{"compound": "Hf3V8Mo", "space_group": "P3m1, trigonal", "method": "r2SCAN meta-GGA", "Fermi-level density of states g(E_F) in the presence of SOC [per eV per atom]": 1.41}
{"compound": "AgPdO2", "space_group": "C2/m", "method": "r2SCAN meta-GGA", "mean Bader basin volume V_Bader of Ag [Å3]": 19.4, "mean Bader basin volume V_Bader of Pd [Å3]": 13.0, "mean Bader basin volume V_Bader of O [Å3]": 11.0}
{"compound": "Pb2CoNpO8", "space_group": "Cmmm, orthorhombic", "method": "HSE06 hybrid DFT", "theoretical minimum vertical gap between the valence and conduction bands [eV]": 1.90}
{"compound": "Mn2FePd5", "space_group": "I4/mmm, tetragonal", "method": "r2SCAN meta-GGA", "ρ × λ (worst axis) [×10⁻¹⁶ Ω m²]": 18.7, "transport spin polarisation [%]": -1}
{"compound": "TiVN2", "space_group": "P4/mmm, tetragonal", "method": "r2SCAN meta-GGA", "Ti 3d partial density of states at the Fermi level per eV per Ti atom": 0.32, "V 3d partial density of states at the Fermi level per eV per V atom": 0.81, "N 2p partial density of states at the Fermi level per eV per N atom": 0.095}
{"compound": "afwillite (Ca3Si2O6(OH)2·2H2O)", "method": "r2SCAN meta-GGA", "formation energy [eV/atom]": -2.35, "experiment": "Ca3Si2O7(H2O)3 (phase not stated): formation enthalpy = -4782.3 kJ/mol (298 K)"}
{"compound": "MgCdTe2", "space_group": "P3m1, trigonal", "method": "r2SCAN+rVV10", "first-order pressure coefficient of the electronic gap [meV/GPa]": -48.1, "theoretical bandgap volume deformation potential α_V [eV]": 1.77, "theoretical hydrostatic deformation potential of the lowest direct gap (dE/d ln V) [eV]": -2.12, "bulk modulus (K) [GPa]": 36.8}
{"compound": "Ag5In", "space_group": "Amm2", "method": "r2SCAN meta-GGA", "electric field gradient V_zz at In [×10²¹ V/m²]": 2.32, "In quadrupolar asymmetry parameter η_Q": 0.65, "absolute value of eQV_zz/h at the indium nucleus [MHz]": 43.3, "maximum indium nuclear quadrupole resonance (NQR) frequency [MHz]": 6.97}